{"formula": "Hf2SnS3Te3", "sg": "#156", "xc": "rVV10", "computed bandgap energy [eV]": 0.00}
{"formula": "Mg3Ga2O6", "sg": "R3m", "xc": "r2SCAN+rVV10", "computed bandgap energy [eV]": 3.19}